Simulation summary

## a-InGaZnO4, Zn atom (bonded to 5 O; 2.40 Å from the defect) at interstitial H (charge -1; as a hydroxyl; nearest metals Zn at 2.4 Å, Zn at 2.5 Å, Ga at 2.5 Å, Ga at 2.5 Å and In at 2.8 Å)
LAK on r2SCAN geometries results
remark: such values missed their lab check; a learned potential made the glass; metals trap two of the electrons, and in HSE06 such forms are almost never as stable as charge +1
⁶⁷Zn NMR quadrupolar coupling parameter C_Q: 15.9 MHz